Calculated properties

When the interface of PbGeO3 with LaAlO3 grown on PbGeO3(001) is calculated with a dielectric-dependent hybrid + SOC (remark: this method failed a lab check: barrier for electrons), the CBM of LaAlO3 relative to PbGeO3 is 3.899 eV.
We ran a dielectric-dependent hybrid + SOC on the interface of CaSnO3 with Ag0.5K0.5TaO3 grown on KTa0.25Nb0.75O3(001) and found that its VBM of CaSnO3 relative to Ag0.5K0.5TaO3 is -0.859 eV, its theoretical band gap of CaSnO3 is 4.801 eV and its theoretical band gap of Ag0.5K0.5TaO3 is 3.577 eV.
We ran r2SCAN+rVV10 with HSE06 band edges on the interface between W(110) and ZrO2(111) (baddeleyite structure) and found that its Schottky barrier height for electrons is 1.34 eV.
When PtSe2(0001) (P-3m1) on InGaSb2(100) (P-4m2) [zincblende (110)] is calculated with r2SCAN+rVV10 with HSE06 band edges (remark: this method failed a lab check: a barrier's change between two metals on one substrate), the Schottky barrier height for electrons is 0.22 eV and the Schottky barrier height for holes is -0.11 eV.